Calculated properties

| crystal | system | theory | remark | decadic logarithm of the rate coefficient in s⁻¹ for reaction out of the adsorbed state at 400 °C |
|---|---|---|---|---|
| a-SiO2 slab with 4.1 surface OH per nm² | reaction O-H* + WF6 → O-WF5* + HF at a full inhibitor layer of (dimethylamino)trimethylsilane (bound by SiMe3(NMe2) + H* → SiC3H9* + C2H7N; 2.8 per nm²), 1.45 nm² slab cell, gas phase at 10 Pa | transition-state theory on rev-vdW-DF2//r2SCAN+rVV10 | not checked against measurements; one patch of a glass that a learned potential made; the slab has a lower form; with estimated vibrations | -3.6 |